Mo(CH$_{2}$CHCH$_{2}$)(CO)* fragmentation step giving Mo(CH$_{2}$CHCH$_{2}$)* + CO* on an Mo(111) slab | RPBE//rev-vdW-DF2 (remark: the saddle has no imaginary mode on a rigid slab) | activation barrier from the adsorbed reactant: 0.03 eV
the reaction CHCF2* → CCF2* + H* on Ir(111) | r²SCAN+rVV10//rev-vdW-DF2 (remark: the same calculation in rev-vdW-DF2 missed its lab check) | activation barrier from the adsorbed reactant: 0.32 eV
fragmentation of adsorbed Ta(CH$_{3}$)$_{4}$Cl into Ta(CH$_{3}$)$_{3}$Cl and CH$_{3}$ adspecies on Al-terminated Al$_{3}$Ta(110) | r²SCAN+rVV10//rev-vdW-DF2 (remark: the same calculation in rev-vdW-DF2 missed its lab check; the barrier may be too low, as DFT didn't follow the whole path) | activation barrier from the adsorbed reactant: 0.05 eV
CF$_{3}$C(O)O* fragmentation step giving CF$_{3}$* + CO$_{2}$* on an Rh(111) slab | rev-vdW-DF2 (remark: this method missed its lab check) | activation barrier from the adsorbed reactant: 1.83 eV
dissociation of adsorbed CH$_{3}$CHCH into CH$_{3}$CCH* and H* on Si-terminated CoSi$_{2}$(111) | RPBE//rev-vdW-DF2 | activation barrier from the adsorbed reactant: 1.04 eV
CH$_{3}$NH* fragmentation step giving CH$_{3}$* + NH* on an Co(0001) slab | optB88-vdW//rev-vdW-DF2 (remark: the same calculation in rev-vdW-DF2 missed its lab check) | activation barrier from the adsorbed reactant: 1.18 eV
the reaction cyclo[C(CCH)CHCHCHCH]* → cyclo[C(CCH)CCHCHCH]* + H* on Al/Ir-terminated IrAl(110) | optB88-vdW//rev-vdW-DF2 (remark: the same calculation in rev-vdW-DF2 missed its lab check) | activation barrier from the adsorbed reactant: 0.62 eV
SiH$_{3}$Cl* decomposition to SiH$_{3}$* + Cl* over Ni/Si-terminated NiSi(111) with 2.6 atoms/nm² of predeposited silicon, surface cell area 1.16 nm² | RPBE//rev-vdW-DF2 (remark: the path may rise further; only an estimate, as no saddle converged; the reactant is unbound in this method, so this means little) | activation barrier from the adsorbed reactant: 0.79 eV
CH$_{3}$N(CH$_{2}$)CHCN(CH$_{2}$)CH$_{3}$* ⟶ CH$_{3}$N(CH$_{2}$)CCHN(CH$_{2}$)CH$_{2}$* + H* at the Ni-terminated (100) facet of δ-phase Ni$_{2}$Si (lattice constants b < a < c) | rev-vdW-DF2 (remark: this method missed its lab check; the barrier may be too low, as DFT didn't follow the whole path) | activation barrier from the adsorbed reactant: 0.99 eV
reaction Co(iPr-dad)2* → Co(CH3CH(CH3)NCHCNCH(CH3)CH3)(iPr-dad)* + H* on Co/Si-terminated CoSi(100), iPr-dad: 1,4-diisopropyl-1,4-diazabutadiene | r²SCAN+rVV10//rev-vdW-DF2 (remark: the same calculation in rev-vdW-DF2 missed its lab check; the energy of spin polarization is rev-vdW-DF2's; an adsorbed state has a lower form, perhaps behind a barrier; the slab's lower magnetic state isn't used) | activation barrier from the adsorbed reactant: 0.99 eV
scission of surface-bound CCHC(C)CHC into surface-bound CCHCCHC and a carbon adatom on Ru(10-11) | r²SCAN+rVV10//rev-vdW-DF2 (remark: the same calculation in rev-vdW-DF2 missed its lab check) | activation barrier from the adsorbed reactant: 1.77 eV
the reaction cyclo[CH2CH2CH2CH2CH2CH2CH2CH]* → cyclo[CH2CH2CH2CH2CH2CH2CHCH]* + H* on Al-terminated θ-CuAl2(001) | optB88-vdW//rev-vdW-DF2 (remark: the same calculation in rev-vdW-DF2 missed its lab check) | activation barrier from the adsorbed reactant: 1.06 eV
dissociation of adsorbed Zn(N(CH$_{3}$)$_{2}$) into Zn* and N(CH$_{3}$)$_{2}$* on W(110) | rev-vdW-DF2 (remark: this method missed its lab check) | activation barrier from the adsorbed reactant: 0.06 eV
elementary step AlH$_{2}$F* → AlHF* + H* at the Al/Rh-terminated (110) surface of RhAl | r²SCAN+rVV10//rev-vdW-DF2 (remark: the same calculation in rev-vdW-DF2 missed its lab check) | activation barrier from the adsorbed reactant: 0.02 eV | energy of the transition state relative to the gas-phase reactant: -3.56 eV
reaction cyclo[CH(SiCl)CHCHCHCH]* → cyclo[CH(Si)CHCHCHCH]* + Cl* on Si-terminated hexagonal MoSi2(10-11) | RPBE//rev-vdW-DF2 | activation barrier from the adsorbed reactant: 0.33 eV
CH$_{2}$CH* → CH$_{2}$C* + H* on the Mo/N-terminated β-Mo$_{2}$N(001) surface | optB88-vdW//rev-vdW-DF2 (remark: the same calculation in rev-vdW-DF2 missed its lab check) | activation barrier from the adsorbed reactant: 0.13 eV